First-principles data

formula	symmetry	system	method	quadrupolar splitting for Au [mm/s]	Vzz(Au) [×10²¹ V/m²]	quadrupole asymmetry parameter for gold
Ag3Au4Sn	I4/mmm, no. 139	197Au Mössbauer parameters	DFT (r2SCAN)	-0.64	-5.37	0.88